First-principles data

wurtzite AlN in No. 186, Be(Al)–Ge(Al), lowest-energy configuration for each charge state by r2SCAN meta-GGA (remark: the pair may not be bound; not checked against measurements) => min eig(Pij), elastic dipole tensor, q = -2, EF − E_VBM = 0 (positive for expansion) 2.7 eV, elastic dipole P_mid (intermediate eigenvalue, positive for outward expansion of the crystal), charge -2, EF = VBM 9.9 eV, highest principal component of the elastic dipole tensor, P_max (charge state -2, Fermi level at the valence band maximum, positive for expansion of the host) 10.0 eV
cyclo[CH(SiI)CHCHCHCH]* → cyclo[CH(Si)CHCHCHCH]* + I* on the Si-terminated C49-TiSi₂(021) surface (a < c < b setting) by optB88-vdW//rev-vdW-DF2 (remark: not checked against measurements) => reaction energy relative to isolated adsorbed species, without coadsorbate interactions -0.40 eV
polar Pca2₁ Hf₀.₅Zr₀.₅O₂ containing Gd on 12.5% of cation sites together with compensating O-site vacancies on 3.12% of O sites, epitaxial constraint: polar phase (001), biaxial strain -2%, orientation of lowest energy for this phase, 1 SQS, Hf₁₄Zr₁₄Gd₄O₆₂ by r2SCAN meta-GGA (remark: not checked against measurements) => ΔE vs. polar Pca21 film -23.5 meV per formula unit
additional H atom in a-Ta₇₅Si₂₅, averaged over supercells, no ZPE correction by RPBE on rescaled r2SCAN geometries (remark: the same calculation in r2SCAN missed its lab check on diffusion barriers; for H in metallic glasses such barriers are mostly above the measured ones; a learned potential made the glass) => permeability activation energy EΦ per atom referenced to H₂(g) 0.26 eV, activation barrier for diffusion 0.55 eV
a regular Hf-O bond near the interface of amorphous HfO2 on amorphous SiO2 (model 2), 0.9 Å into the amorphous HfO2 from interface 1, total charge 0, reaction: among the atoms of Hf-O + H2, a step that breaks Hf-O and H-H and forms Hf-O, Hf-H, Hf-O and O-H by r2SCAN meta-GGA (remark: one path at one site in one model; may include a change elsewhere in the stack; the end differs between HSE06 and r2SCAN; not checked against measurements) => ΔE = E_final − E_initial 0.48 eV
silicon vacancy close to the Si(001)/Si₃N₄ interface, 2.5 Å into the Si from interface 1, at a site bonded to 4 Si by HSE06 hybrid DFT (remark: one site in one model; includes a wider rearrangement of the stack; the carrier is trapped on other atoms nearby; its rebonding leaves an atom further out short of a bond; not converged with the cell's size; this method missed its lab check) => defect level (0/-1) above EV of a-Si₃N₄ 2.17 eV, thermodynamic transition level (0/-1), energy below the conduction band minimum of amorphous Si₃N₄ 2.27 eV, Et − Ev (-1/-2), Si 1.00 eV, separation of the Si conduction-band bottom from the -1/-2 charge-state transition level, E_CBM − ε 0.12 eV, defect level (-1/-2) above EV of a-Si₃N₄ 2.53 eV, thermodynamic transition level (-1/-2), energy below the conduction band minimum of amorphous Si₃N₄ 1.91 eV
cubic Y₂O₃ in No. 206, Sb(Y), charge -3, spin 1/2, on the Y site with 6 O at a mean 2.28 Å, about C2 symmetry, nucleus: O with 1 Sb at 2.15 Å and 3 Y at 2.15 to 2.18 Å, 2.15 Å from the atom with the most spin, mean of 2 alike by PBEsol on HSE06 geometries (remark: this charge is never the stable one) => isotropic ¹⁷O hyperfine constant A_iso -20.2 MHz, anisotropic ¹⁷O hyperfine coupling constant b (A∥ = a + 2b) -12.7 MHz, nuclear quadrupole coupling constant of ¹⁷O -2.24 MHz, net unpaired spin inside the atomic Voronoi polyhedron 0.094 electrons
NbAl3 in I4/mmm, Au migration by the vacancy mechanism, on Al's site, paired with a vacancy of Al by RPBE on r2SCAN geometries (remark: not checked against measurements) => impurity–vacancy binding energy (positive if attractive) -0.15 eV
a-HfO₂-coated a-InGaZnO₄, Hf atom (bonded to 6 O at 1.98 to 2.34 Å; 2.3 Å from the defect's centre; 0.8 Å into the amorphous HfO2 from the interface) at an O vacancy (charge 0; 1.9 Å into the amorphous HfO2 from the interface) in a stack by PBEsol ΔSCF on HSE06 geometries (remark: atoms' shifts narrowly missed their lab check; one small model of the interface; includes a wider rearrangement of the stack; atoms move off their sites; the carrier is trapped on other atoms nearby; the frozen core made Hf's shifts 21% too large in test molecules) => Hf 4f core-level shift relative to the same atom in the defect-free structure -0.16 eV, initial-state part of the defect-induced Hf 4f BE shift (same atom, with vs. without the defect) -0.16 eV, Hf 4f chemical shift due to final-state effects, relative to the same atom in the defect-free system 0.00 eV
a-SiC:H with 42 at.% H (modeled as Si₄₀C₄₄H₆₀), reaction Si-CH3 + HBr → Si-Br + CH4 of one molecule with one Si-CH3 bond, at one 1.89 Å Si–C bond chosen for a low-energy product, with the attacked Si bonded to 4 C and the leaving C bonded to 3 H and 1 Si at 104°, 109° and 122° to the bond by r2SCAN+rVV10 (remark: this method missed its lab check on reaction energies; the glass is a bond-switching model) => ΔGr (byproduct removed to the gas phase, T = 25 °C, pi = 1 bar for every gas) -1.24 eV, ΔGr (byproduct removed to the gas phase, T = 400 °C, pi = 1 bar for every gas) -1.21 eV, ΔGr (byproduct removed to the gas phase, T = 900 °C, pi = 1 bar for every gas) -1.14 eV
Co on an Al site at the Al-terminated θ-CuAl₂(001)/N-terminated WC-type TaN(0001) coincidence interface, 1 solute per 1.08 nm², 3:15 surface unit cell match, twist angle 15°, TaN strain 0.1% and -3.7% by DFT (PBEsol) (remark: the same calculation in r2SCAN missed its lab check; an idealized interface, with no sites tried inside the TaN; may depend strongly on the coverage; the conductor would break within itself first; the fracture surfaces are metastable) => free-surface minus interface segregation energy per solute atom (Rice-Wang, negative = embrittling), with the solute on the CuAl₂ fracture surface -0.62 eV
wurtzite GaN in No. 186, O(N)–Va(Ga), total spin moment of 1 μB in the -1 charge state and 0 μB in the -2 charge state by DD-r2SCAN + one-dimensional multiphonon theory with HSE06 coupling (remark: other routes probably dominate; such values missed their lab check badly, and real capture can be far faster) => direct non-radiative multiphonon capture cross-section for electrons at 300 K, defect initially in charge state -1 3.1e-22 cm²